Within CCSD(T)//ωB97X-D3(BJ), the gas-phase dissociation SiMe2(NMe2) → SiMe2 + NMe2 (remark: not checked against measurements) is found to have a bond dissociation energy at 0 K of 2.92 eV.
Within PBE0-D3(BJ)//ωB97X-D3(BJ), the gas-phase dissociation SnEt2Cl → SnEt2 + Cl (remark: not checked against measurements) is found to have a bond dissociation energy at 0 K of 3.16 eV.
Within B2GP-PLYP-D3(BJ)//ωB97X-D3(BJ), the gas-phase dissociation Co(allyl)(CO) → Co(CO) + allyl (remark: not checked against measurements) is found to have a bond dissociation energy at 0 K of 2.92 eV.
Within CCSD(T)//ωB97X-D3(BJ), bond breaking in a free NbBr molecule to give neutral Nb and Br atoms (remark: not checked against measurements; includes a large, rough spin-orbit shift) is found to have a bond dissociation energy at 0 K of 3.89 eV.
the gas-phase dissociation AgCl(PH3) → AgCl + PH3 was studied in r2SCAN-D4//ωB97X-D3(BJ) (remark: not checked against measurements), where its bond dissociation energy at 0 K equals 1.50 eV.
the reaction CHCl(g) → CH(g) + Cl(g) was studied in B2GP-PLYP-D3(BJ)//ωB97X-D3(BJ) (remark: not checked against measurements; a ground state's spin is unsure), where its bond dissociation energy at 0 K equals 3.92 eV.
Within ωB97M-V//ωB97X-D3(BJ), the gas-phase dissociation BMe(OMe) → BMe + OCH3 (remark: not checked against measurements) is found to have a bond dissociation energy at 0 K of 4.54 eV.
the gas-phase dissociation nOctSH → CH3CH2CH2CH2CH2CH2CH2CH2 + SH (parent molecule: 1-octanethiol) was studied in ωB97M-V//ωB97X-D3(BJ) (remark: not checked against measurements), where its bond dissociation energy at 0 K equals 3.17 eV.